First-principles data

Task: estimate the r2SCAN+rVV10 result for cubic In₂O₃(110) covered by orthorhombic BaBr₂(100), coincidence cell 2.
Answer: ideal work of separation (W_sep) 0.653 J/m², shortest distance across the interface 2.61 angstrom and interfacial dipole 1.04 eV

Q: What does r2SCAN+rVV10 give for monoclinic BiSe₂(100) covered by hexagonal NdGa₂(10-12)?
A: The shortest distance across the interface is 2.45 angstrom and the interfacial dipole is -1.94 eV.